Compound, Case, Functional, Remark, H-O distance (breaking bond) [Å], H-O Mayer bond order (breaking bond), Ru-H distance (forming bond) [Å], Ru-H Mayer bond order (forming bond), Ru-O distance (forming bond) [Å], Ru-O Mayer bond order (forming bond)
transition state of the gas-phase reaction Ru(cymene) + C6H5OH → RuH(OC6H5)(cymene), "singlet path; second reactant: a molecular model of a phenolic hydroxyl; surface modeled: an oxidised carbon mask, or a resist; cymene: p-cymene", ωB97X-D3(BJ), "another of the model's groups binds in the highest saddle, which may lie too low", 1.25, 0.45, 1.71, 0.50, 2.20, 0.36